formula & symmetry & theory & V/N [Å³ per atom] \\
\hline
cubic Mn$_3$InO$_4$ & P$\bar{4}$3m, No. 215 & r²SCAN & 13.9 \\